Calculated properties

crystal & space group & system & method & remark & result \\
\hline
Ga2 Mg2 S5 & P$\bar{3}$m1 & neutral missing Ga atom, cell size N$_{atoms}$ = 36 & r²SCAN+rVV10 & - & cell spin magnetic moment 3 Bohr magnetons; largest local spin magnetic moment μ$_{spin}$ 1.316 Bohr magnetons \\
Hf3 Mn1 N1 & Cmcm & (110) surface, 12.4-Å-thick slab & HISS & doubtful: this k-mesh is coarse for a metal & work function 3.26 eV \\
Au1 Hf2 Rh2 & P4/mbm & (101) surface, 10.3-Å-thick slab & r²SCAN+SOC & doubtful: it includes the strain energy of another functional's geometry & E$_{surf}$ 1.89 J m⁻² \\
linzhiite (FeSi$_{2}$) & - & Ag incorporated on the Si sublattice, substitution level 1/16 & PET-MAD-S 1.6 (machine-learned potential) & - & substitution energy E$_{sub}$ 1.34 eV \\
Mo2 Ni1 Ti3 & P4/mmm & neutral missing Mo atom, relative to the pure elements, supercell of 24 atoms & r²SCAN+rVV10 & - & E$_{f}$ 2.02 eV \\
Ca3AgIn2 & P4/mmm & (110) surface, 13.1 Å film & r²SCAN+SOC & - & work function 3.22 eV \\
Sr1 Zn3 & Pmmn & (100) surface, 4.3-Å-thick slab & r²SCAN & - & work function 3.23 eV \\
Fe5 Ni3 Pd1 Pt1 & Amm2 & (010) surface, 3.6-Å-thick slab & BLYP & - & DOS near E$_{F}$ (about ±0.2 eV) 0.931 states/eV per atom; largest local spin magnetic moment μ$_{spin}$ 2.996 Bohr magnetons \\
Ca1 Cu1 Sb1 Sr1 & I$\bar{4}$m2 & - & optB88-vdW & - & mean atomic volume 27.8 Å³/atom \\
HfGeO4 & P4/nbm & - & PBEsol & - & arithmetic mean of the Voigt and Reuss shear moduli 79.54 GPa; Young's modulus (Voigt–Reuss–Hill average) 215.4 GPa; maximum phonon frequency at Γ (simulation cell) 793.3 1/cm; median optical transition energy 9.120 eV; Poisson's ratio (Hill) 0.354; longitudinal wave velocity of the polycrystalline aggregate 6.370 km s⁻¹ \\
In8PAs7 & Amm2 & - & PBEsol & - & computed gap between the highest occupied and lowest unoccupied levels 0.000 eV \\
In1 Sb2 Zn2 & P$\bar{3}$m1 & (11$\bar{2}$0) surface, 6.5-Å-thick slab & HSEsol+SOC & - & computed E$_{g}$ 0.00 eV \\
Ba2NiN2 & I4/mmm & (001) surface, 12.6 Å film & PBEsol & - & largest local spin magnetic moment μ$_{spin}$ 0.935 Bohr magnetons \\
Cu2 Ge2 Mg2 Y1 & R$\bar{3}$m & Sn incorporated on the Ge sublattice, substitution level 1/8 & r²SCAN & - & lattice parameter a 4.250 angstrom; c 24.38 angstrom; mean distance between the dopant and its 3 nearest neighbours 2.550 angstrom; relative change in volume per atom 1.997 % \\
Cl1 Sc1 Se1 & - & neutral missing Se atom in a sheet, cell size N$_{atoms}$ = 36 & LDA & - & work function 4.96 eV \\
NbMo2Rh & Ama2 & - & PET-MAD-S 1.6 (machine-learned potential) & - & mean atomic volume 15.7 Å³/atom \\
HfSn3O8 & Immm & neutral Sn vacancy (site 1 of 2), 24-atom cell & DD-r²SCANH & - & computed gap between the highest occupied and lowest unoccupied levels 1.038 eV; cell spin magnetic moment 4 Bohr magnetons; largest local spin magnetic moment μ$_{spin}$ 0.722 Bohr magnetons \\
Au1 Cu2 Ni1 Sn2 & C2/m & (100) surface, 13.0-Å-thick slab & HSE03 & doubtful: it includes the strain energy of another functional's geometry & E$_{surf}$ 0.88 J m⁻² \\
Se4 Sr5 Te1 & I4/m & (001) surface, 12.6-Å-thick slab & HSE06 & - & computed direct gap E$_{g}$,dir 3.023 eV \\
Au10 Bi1 Zn2 & P$\bar{1}$ & Ga incorporated on the Zn sublattice (site 1 of 2), substitution level 1/4 & mBEEF & - & DOS near E$_{F}$ (about ±0.4 eV) 0.325 states/eV per atom \\
Al11 Co1 & P$\bar{3}$m1 & neutral missing Al atom (site 4 of 6), 48-atom simulation cell, Co-rich chemical potentials & MS0 & doubtful: it includes the strain energy of another functional's geometry & E$_{f}$ 0.31 eV \\
ZrTi2VN4 & R-3m & (11-20) surface, 4.5 Å film & PBEsol & - & E$_{surf}$ 2.81 J m⁻² \\
ZrS & P4/nmm & - & LDA & - & DOS near E$_{F}$ (about ±0.4 eV) 0.630 states/eV per atom \\
Al1 Ca2 La1 N1 & P4/mmm & neutral La-on-Ca antisite defect, cell size N$_{atoms}$ = 30 & r²SCAN+rVV10 & - & DOS near E$_{F}$ (about ±0.4 eV) 0.656 states/eV per atom \\
CdHg2STe2 & Cmc21 & - & PET-OMat-S (machine-learned potential) & without LO-TO splitting & highest-frequency Γ mode without LO–TO splitting 245 1/cm \\
Al1 Cu2 Ir1 Sc4 & R$\bar{3}$m & (10$\bar{1}$0) surface, 5.3-Å-thick slab & HSE06 & - & work function 3.40 eV \\
Nb2W3Mo4 & P-3m1 & - & PBEsol & - & bulk elastic modulus 273 GPa \\
In5 Ni1 Y3 & - & thin film exposing the (10$\bar{1}$0) face, with a thickness of about 13 Å, orientation given in the ordered crystal's own axes & HSE06 & doubtful & work function 3.71 eV \\
Al2 Ba1 Ge2 La1 & P$\bar{3}$m1 & Ga incorporated on the Al sublattice, substitution level 1/8 & HSE06 & - & DOS near E$_{F}$ (about ±0.4 eV) 0.353 states/eV per atom \\
C8 Si5 Ti3 & R3m & - & optB88-vdW & - & formation energy -0.23 eV per atom \\
Ga3 N2 P1 & I$\bar{4}$m2 & neutral missing Ga atom (next to 4 N), cell size N$_{atoms}$ = 30 & PBEsol+D3(BJ) & - & computed widest gap in the density of states around E$_{F}$ 0.266 eV; computed gap between the highest occupied and lowest unoccupied levels 0.000 eV \\
C2 Hf3 N4 Zr3 & P3m1 & O incorporated on the C sublattice (next to 6 Zr), substitution level 1/6 & r²SCAN & - & substitution energy E$_{sub}$ -3.38 eV \\